First-principles data

## Br-terminated Ge(100)-(2×1) (one Br per dimer atom), etch step (*Ge)GeBr3 + Cl2(g) → *GeCl + GeBr3Cl(g) (Cl2 breaking the last Ge-Ge back bond; once the site has reacted with 2 Br2), A_cell = 1.28 nm²
r2SCAN+rVV10 results
remark: includes the strain of a crowded layer; may include the relief of strain in an etched pit
change in outward dipole moment per cell after the reaction step and removal of any gaseous product, relative to the surface before the step: 0.10 e Å

## amorphous Al2O3 with 7.2 OH per nm², etch step HCl(g) → Cl (held as an anion, near the surface but with no covalent bond to it) + H (on 1 OH), with the surface's O-H formed, and O-H parted (HCl splitting its H-Cl bond, starting over Al and O), 1.11 nm² cell
r2SCAN+rVV10 results
remark: one patch of a glass that a learned potential made; the surface is metastable, as it has a lower form
zero-point correction to the adsorption energy before reaction: 0.06 eV
ZPVE correction to ΔE_rxn (product relative to separated reactants): 0.14 eV

## amorphous In-Ga-Zn oxide (In:Ga:Zn = 2:1:3), Ga atom (bonded to 5 O; 3.07 Å from the defect) at interstitial H (charge +1; as a hydroxyl; nearest metals Zn at 2.6 Å, Ga at 2.8 Å, In at 2.8 Å, In at 2.8 Å and Ga at 2.9 Å)
r2SCAN results
remark: such values missed their lab check; a learned potential made the glass; includes a lasting rearrangement of the glass
C_Q (e²qQ/h) of ⁷¹Ga: -4.0 MHz
quadrupolar asymmetry parameter ηQ: 0.40

## substitutional Sn on Ti sites at the (131) twin boundary in C54 TiSi₂, 1.37 solute atoms per nm², axes named a < b < c
r2SCAN results
remark: not checked against measurements
energy of segregation from the same kind of site in bulk TiSi₂ to the most stable site (negative if bound): -0.48 eV

## decomposition of Al(C₂H₅)₃* to Al(C₂H₅)₂* + C₂H₅* on CH₂CHCH₂-covered Al/Rh-terminated RhAl(110) at 3.0 CH₂CHCH₂/nm², slab cell with a surface area of 1.01 nm²
harmonic transition-state theory on r2SCAN+rVV10//rev-vdW-DF2 results
remark: the same calculation in rev-vdW-DF2 missed its lab check on clean surfaces' barriers; the barrier may be too high, as the path starts above the reactants' lowest state; no saddle was found on the path; may be too fast, as any rise to the separated fragments isn't counted
log₁₀ of the reaction probability per gas-surface collision at 300 °C, without blocking by the layer: -0.2

## rutile titanium(IV) oxide (space group P4₂/mnm, no. 136), Rh replacing Ti, charge 0, spin 1/2, about C2h symmetry, nucleus: Rh with 6 O at 1.95 to 2.00 Å, part of the defect and with the most spin
DD-PBE0 on HSE06 geometries results
remark: transition-metal guests' couplings missed their lab check; the orbital term is left out, and may be large
¹⁰³Rh isotropic hyperfine coupling constant A_iso: 33.9 MHz
anisotropic ¹⁰³Rh hyperfine constant b (A∥ = a + 2b): 20.7 MHz

## substitutional Cl on the Al sublattice at the NiAl(110)/N-terminated wurtzite AlN(0001̄) coincidence interface, solute coverage 1 atom per 0.93 nm², 8:11 coincidence cell, 12.4° rotation, AlN strained 3.7% and -2.7%
PBEsol results
remark: not checked against measurements; an idealized interface, with no sites tried inside the AlN; the solute relaxes over 1 Å off that site
segregation energy at the most stable site, relative to a substitutional site in bulk NiAl (negative = favorable segregation): -2.96 eV

## initially bare Nb(110), after adsorbing 9.8 O per nm², removal of one surface atom as NbO2(g), 0.92 nm² cell
rev-vdW-DF2//r2SCAN+rVV10 results
remark: not checked against measurements; an upper bound
energy of removal at the most favourable site found, using surface ligands where any are needed: 7.16 eV

## ordered Ga₀.₂₅Al₀.₇₅P (space group P4̄3m, no. 215), Pb replacing Al, chemically ordered alloy
HSE06 results
Pb–P nearest-neighbour bond length for charge +1: 2.56 Å
lead displacement from the lattice site in the +1 charge state: 0.00 Å

## clean Ir(111) surface, band of the skeletal bend at CH bonded to two C and Ir (mixed with the symmetric Ir-C stretch of CH bonded to two C and Ir; the 4th highest in wavenumber of 4 such; 2 modes per cell) at the reacting site after the step RuCp2 → Ru(C5H5)* + C5H5*, 1.0 nm² per periodic cell
PBEsol results
remark: such values missed their lab check in r2SCAN+rVV10; the product may have lower forms
intensity-weighted ⟨ν̃_harm⟩: 431 cm-1

## amorphous ternary oxide containing indium and gallium in a mole ratio of 1 to 2, Ga atom (bonded to 5 O; to 4 O without the defect; 2.15 Å from the defect) at an O vacancy (charge +2; the missing O was bonded to 1 In and 2 Ga; nearest metals Ga at 2.1 Å, Ga at 2.4 Å, Ga at 2.8 Å, In at 3.2 Å and Ga at 3.4 Å)
LAK on r2SCAN geometries results
remark: such values missed their lab check; a learned potential made the glass; includes a lasting rearrangement of the glass
C_Q (e²qQ/h) of ⁷¹Ga: 25.0 MHz

## clean Ta(110) surface, N atom (in NH2; bonded to 2 H, and to 3 Ta of the surface) of the adsorbed product of the step NH3 → NH2* + H* (NH3 dissociates at a bond to H), adsorbed at an areal density of 0.81/nm²
r2SCAN on r2SCAN+rVV10 geometries results
remark: the product may have lower forms
ground-state Bader charge of N: -1.49 e
QTAIM charge of N in the presence of the core hole, including the hole's charge: -1.41 e
screening electrons gained by the adsorbate with the core hole (Bader count, which overstates charge transfer): 0.54

## Si3≡Si• dangling bond near the Al₂O₃/Si(001) interface, 0.5 Å into the Si from interface 2, the lower (001) face of Si against Al2O3, total charge 0, reaction: Si-H + H2O → Si-OH + H2
HSE06 results
remark: one path at one site in one model; not checked against measurements
activation energy for the reverse reaction, Ea,r: 2.14 eV

## zinc-blende-type ZnO alloyed with Na and Y at cation fractions of 8.33% and 8.33%, respectively, 0 GPa, Zn₄₀Na₄Y₄O₄₈ quasirandom supercell, single configuration
r2SCAN results
remark: not checked against measurements
lattice constant a: 4.635 Å

## titanium (Ti) (space group P6₃/mmc, no. 194), ruthenium on the titanium sublattice at the γus configuration for (101̄0) slip by 1/3[1̄21̄0]
r2SCAN results
remark: this method probably overstates the magnetism
magnetic moment of Ru at the site nearest the fault plane: 0.01 μB
local magnetic moment on Ru in the bulk-like region away from the fault: 0.00 μB

## amorphous mixed oxide of indium, gallium and zinc in the atomic proportions 3:1:2, O atom (bonded to 1 In, 1 Ga and 2 Zn; to 1 In, 1 Ga and 1 Zn without the defect; 3.69 Å from the defect) at an O vacancy holding one H (charge -1; as H on metal; the missing O was bonded to 1 In and 2 Zn; nearest metals Zn at 1.8 Å, In at 1.9 Å, Zn at 1.9 Å, In at 3.1 Å and Ga at 3.5 Å)
HSE06 on r2SCAN geometries results
remark: such values missed their lab check; a learned potential made the glass; it may ionize in a larger cell; metals trap two of the electrons, and in HSE06 such forms are almost never as stable as charge +1
oxygen-17 quadrupolar coupling C_Q: 4.18 MHz

## SiHCl3 adsorbed on bare hexagonal La2O3(0001), coverage 0.83 per nm², reacted: split into SiHCl2 (on La and O) and Cl (on La), 1 Si-Cl bond opened
ωB97M-V//r2SCAN+rVV10 results
remark: not checked against measurements; other products may be lower
reactive adsorption energy from the gas (negative if exothermic): -2.66 eV

## Si2N2O (space group Cmc21), vanadium (V, which isn't a vacancy) on Si's site, charge +1, atom: N with 2 Si at 1.76 Å and 1 V at 1.77 Å, 1.8 Å from the defect
r2SCAN results
ground-state Bader charge of N: -1.84 e
Bader charge difference Δq of N (defective minus pristine crystal): 0.47 e

## interstitial H in amorphous In-Si oxide (In:Si = 14:1), 152-atom sample no. 2
HSE06 + transition-state theory with r2SCAN prefactors results
remark: a learned potential made the glass; the activation energy is too high, to judge by measurements on In-Ga-Zn oxides
Ea of defect diffusion in charge state +1, 100–400 °C: 1.09 eV
log D0 (base 10, D0 in cm²/s) from the Arrhenius relation D = D0 exp(-Ea/kT), q = +1, 100 to 400 °C: -2.0

## monoclinic ZrO2 (space group P21/c), Ni on Zr's site, charge -1, spin 1/2, about C1 symmetry, nucleus: Zr with 7 O at 2.05 to 2.30 Å, 3.8 Å from the atom with the most spin
DD-PBE0 on HSE06 geometries results
remark: hardly checked against measurements for such a metal; the isotropic part lacks core polarization
axial hyperfine parameter b of ⁹¹Zr (defined by A∥ = a + 2b): 0.81 MHz

## cubic gallium monoarsenide, H–As complex (Hᵢ–As_{Ga}), charge 0, spin 1/2, about C3v symmetry, nucleus: Ga with 4 As at 2.44 to 2.46 Å and 1 H at 2.62 Å, 2.46 Å from the atom with the most spin, mean of 3 alike
PBEsol on HSE06 geometries results
remark: this charge is never the stable one
Voronoi atomic spin population ρ: 0.005 electrons

## rutile tin(IV) oxide, Be at an interstitial site, lowest-energy state along the hop path
HSE06 results
remark: not checked against measurements
relaxation volume for q = +2, EF at the VBM: 3.3 Å3
relaxation volume in charge state +2 with the Fermi level at the conduction band minimum: 20.9 Å3

## V_O in low-density a-InGaZnO₄ (4.75 g/cm³), N = 168 atoms, sample 8
HSE06 (relaxed in HSE06) results
remark: a learned potential made the glass; not checked against measurements; the RPA puts such levels lower in energy
defect level +2/0 below EC (positive = below the CBM), with each charge state at its minimum-energy site: 0.28 eV

## I-doped 2H-MoTe₂ (P63/mmc) with 1% of Te sites substituted (2.6×10²⁰ cm⁻³), bulk layered structure, periodically repeated neutral impurities, r2SCAN+rVV10 lattice of the pure host, spin-orbit coupling not included
r2SCAN on r2SCAN+rVV10 geometries results
remark: the same calculation in HSE06 missed its lab check
calculated Eg(doped) − Eg(undoped), taken between host-like band edges: -0.014 eV